First-principles data

formula	symmetry	method	effective mass of electrons [m_e]
GeRb₂S₄Zn	No. 121	TM	0.63
GaLiPtTi	No. 216	PBEsol	0.75